Computed values

formula  symmetry  method  formation energy [eV atom⁻¹]
In2Rh  P4/mmm, no. 123  r²SCAN  -0.41